First-principles data

Vacancy-mediated platinum diffusion in AlTa2C (space group P63/mmc, No. 194) (replacing aluminum, with an aluminum-site vacancy as its partner) was studied in optB86b-vdW on r²SCAN geometries (remark: the same calculation in r2SCAN missed its lab check), where its activation energy of diffusion at a fixed vacancy concentration equals 0.74 eV. Within optB86b-vdW, a bilayer of BiTeCl (Te-Bi-Cl from the bottom) on BiTeCl (Cl-Bi-Te from the bottom) in AcB CaB stacking (registry given bottom first, anions in caps) (remark: not checked against measurements; sensitive to the choice of valence shells) is found to have an interlayer spacing between the facing atomic planes of 3.167 Å. A surface Cu atom (bonded to 8 Cu, and to C and Al of the adsorbate; 0.1 Å above the adsorbate-free surface's top heavy atom) beside the adsorbed product of the step AlMe* → Al* + Me* (earlier: AlMe3 monomer dissociates at its bond to Me, then the fragment gives Me to the face) on pristine Cu(111) (adsorbate coverage of 1.14 per nm²) was studied in r²SCAN+rVV10 (remark: the product may have lower forms), where its shortest bond length Cu-Cu equals 2.48 Å, its longest bond length Cu-Cu equals 2.59 Å, its bond length Cu-C (to the adsorbate) equals 2.24 Å and its bond length Cu-Al (to the adsorbate) equals 2.54 Å. Se-doped monoclinic ZrO2 (P21/c) with Se on 3.12% of anion sites (no external stress, supercell composition Zr32O62Se2) was studied in GGA-PBEsol (remark: not checked against measurements), where its energy relative to the polar Pca21 phase equals -59.8 meV per formula unit. the gas-phase dissociative ionization e⁻ + Zr(OMe)4(NHMe2) → Zr(OMe)3(NHMe2)⁺ + OCH3 + 2 e⁻ was studied in r²SCAN-D4//ωB97X-D3(BJ) (remark: not checked against measurements), where its thermochemical threshold energy at 0 K equals 8.78 eV. Within r²SCAN, a hydrogen–vacancy defect pair (H_i–V_O) in zircon-type ZrSiO4 (net charge -1 e) (remark: such values missed their lab check, which had only other elements) is found to have an initial-state Zr 3d binding-energy shift from the perfect crystal (one atom 1.8 Å from the defect's centre) of -0.83 eV and an initial-state Zr 3d binding-energy shift from the perfect crystal (one atom 2.1 Å from the defect's centre) of -0.55 eV. GaAlAs2:Si (P-4m2, [Si] = 6.8×10²⁰ cm⁻³, 6.25% of Ga sites) (ordered alloy, neutral dopants in a periodic supercell, undoped r2SCAN lattice parameters, without SOC) was studied in TASK on r²SCAN geometries (remark: not checked against measurements), where its band velocity relative to the undoped band's (corrected for the array's band folding, at the Fermi surface) equals 0.97, its spectral weight kept by the unfolded band (at the Fermi surface) equals 87 %, its share of the band on Si (at the Fermi surface) equals 8.3 % and its share of the band on the replaced atom before doping (at the Fermi surface) equals 3.2 %. Within optB88-vdW//rev-vdW-DF2, the reaction CH4* → CH3* + H* on Ru/Si-terminated CsCl-type RuSi(110) precovered with 8.2 CH3 per nm² (0.97 nm² surface supercell) (remark: the same calculation in rev-vdW-DF2 missed its lab check on clean surfaces' barriers; the surface itself rearranges; the layer rearranges into a higher form than its reference, and a lower one may exist; the barrier may be too high, as the path starts above the reactants' lowest state) is found to have a reverse activation barrier from the separately adsorbed products of 0.59 eV.